WC gives Pt2GeSi [Pmc21] (-0.8% uniaxial strain along [100]) an average DOS within approximately ±0.2 eV of the Fermi level of 0.235 states/eV per atom. revPBE predicts that a freestanding sheet of CoTe₂ (+1% biaxial strain in its plane) has an average DOS within approximately ±0.2 eV of the Fermi level of 0.741 states/eV per atom. GGA-PBE gives HfNbSe₄ [C2/m, no. 12] an average DOS within approximately ±0.2 eV of the Fermi level of 0.405 states/eV per atom. GGA-PBE predicts that CeRu₂Si₂ [I4/mmm, no. 139] has an average DOS within approximately ±0.2 eV of the Fermi level of 1.089 states/eV per atom, a spin polarization around the Fermi energy of 32.68 % and a largest on-site spin moment of 0.376 μB. PBE+SOC gives TiSeN2S [I-4m2] an average DOS within approximately ±0.2 eV of the Fermi level of 0.611 states/eV per atom. GGA-PBE gives ZrCoSi₂ [Pmn2₁, no. 31] an average DOS within approximately ±0.2 eV of the Fermi level of 0.445 states/eV per atom. GGA-PBE gives anti-rutile Ti₂N (-1% biaxial strain in the (001) plane) an average DOS within approximately ±0.2 eV of the Fermi level of 0.489 states/eV per atom, a strain energy of 3.620 meV atom⁻¹ and an average in-plane stress (tensile positive) of -4.576 GPa. GGA-PBE gives Zr₃Fe₄Sb₂ [P6̄2m, no. 189] (at 3 GPa) an average DOS within approximately ±0.2 eV of the Fermi level of 0.786 states/eV per atom. DFT-LDA gives NbTi₃Si₄ [Pmmm, no. 47] an average DOS within approximately ±0.2 eV of the Fermi level of 0.624 states/eV per atom. WC predicts that A15 Nb3Pt [Pm-3n] (at 2 GPa) has an average DOS within approximately ±0.2 eV of the Fermi level of 1.195 states/eV per atom. DFT-LDA gives LaB₆ [Pm3̄m, no. 221] an average DOS within approximately ±0.2 eV of the Fermi level of 0.121 states/eV per atom. PW91 predicts that CuGaO2 [P3m1] has an average DOS within approximately ±0.2 eV of the Fermi level of 0.393 states/eV per atom, a Fermi velocity averaged over the Fermi surface of 1.351 10⁵ m/s, a spin polarization around the Fermi energy of -17.76 % and a largest on-site spin moment of 0.090 μB.